Simulation summary

| crystal | space group | system | functional | remark | result |
|---|---|---|---|---|---|
| amorphous Sc2Al | - | melt-quenched | DFT-PBEsol | a learned potential made the glass | total DOS per atom at the Fermi energy 1.2 states/(eV atom); ΔE vs. the P63/mmc crystal 0.162 eV/atom |
| nickel monosilicide | Pnma | random substitution of silicon by tin, 6.2 per 100 lattice sites, or 12% of the Si sites | r2SCAN on PBEsol geometries | - | g(EF), electronic density of states per atom at the Fermi level 0.26 states/(eV atom) |
| Cu2Al3 | P-3m1 | free-standing [0001] NW (diameter 1.22 nm), 40 atoms per repeat, as Al24Cu16 | PBEsol on rescaled r2SCAN geometries | - | g(EF), electronic density of states per atom at the Fermi level 0.455 states/(eV atom) |
| zirconium disilicide | Cmcm | free-standing [001] NW (diameter 0.42 nm), 3 atoms per repeat, as ZrSi2 | PBEsol on rescaled r2SCAN geometries | another spin state competes | g(EF), electronic density of states per atom at the Fermi level 0.982 states/(eV atom) |
| platinum dialuminide | Fm-3m | free-standing [100] NW (diameter 0.82 nm), 18 atoms per repeat, as Al12Pt6 | DFT (r2SCAN) | - | g(EF), electronic density of states per atom at the Fermi level 0.331 states/(eV atom) |
| elemental ruthenium | P63/mmc | free-standing (10-10) nanofilm (thickness 1.17 nm), 10 atomic layers, both faces Ru-terminated and cut 0.78 Å above the next layer, with 8.7 Cl atoms/nm² adsorbed in an ordered layer on the top face | RPBE on rescaled r2SCAN geometries | functionals differ widely on its moments | density of states at the Fermi energy per conductor atom 1.27 states/(eV atom) |
| trinickel aluminide | Pm-3m | randomly located aluminum vacancy defects (V_Al), 12.0 per 100 lattice sites, or 48% of the Al sites, begun with parallel moments | r2SCAN on PBEsol geometries | any ferromagnetism of this host is weak, and may not be real; the lattice partly rebuilt itself on relaxing; a cell changed shape, which a film might not allow; this functional tends to overestimate metals' moments | g(EF), electronic density of states per atom at the Fermi level 0.91 states/(eV atom) |
| rhenium | P63/mmc | free-standing (10-11) nanofilm (thickness 1.05 nm), 10 atomic layers, both faces Re-terminated and cut 0.35 Å above the next layer | PBEsol on rescaled r2SCAN geometries | - | g(EF), electronic density of states per atom at the Fermi level 0.865 states/(eV atom) |
| titanium(III) nitride | Fm-3m | random substitution of nitrogen by sulfur, 12.0 per 100 lattice sites, or 24% of the N sites | LDA on PBEsol geometries | - | g(EF), electronic density of states per atom at the Fermi level 0.48 states/(eV atom) |
| niobium disilicide | P6222 | free-standing (10-10) nanofilm (thickness 0.79 nm), 11 atomic layers, both faces Si-terminated and cut 0.66 Å above the next Si layer | PBEsol + non-self-consistent spin-orbit coupling on rescaled r2SCAN geometries | - | g(EF), electronic density of states per atom at the Fermi level 0.465 states/(eV atom) |
| cobalt disilicide | Fm-3m | random substitution of cobalt by platinum, 12.1 per 100 lattice sites, or 36% of the Co sites | LDA on PBEsol geometries | - | g(EF), electronic density of states per atom at the Fermi level 0.26 states/(eV atom) |
| amorphous Ti36Al54N10 | - | melt-quenched | DFT-PBEsol | a learned potential made the glass | total DOS per atom at the Fermi energy 0.63 states/(eV atom) |